Calculated properties

- Ba4OF6 [P6_3mc]: HSE06 hybrid DFT net magnetic moment 0.00 μB per atom
- ScTi2Al5 [I4/mmm], (001) surface: r2SCAN meta-GGA surface energy 1.58 J/m²
- Rh7Pt [Fm-3m], (111) surface: r2SCAN meta-GGA surface energy 2.18 J/m²
- MnRh2O4 [Fd-3m]: r2SCAN+U density 6.70 g/cm³, energy above competing phases -15 meV/atom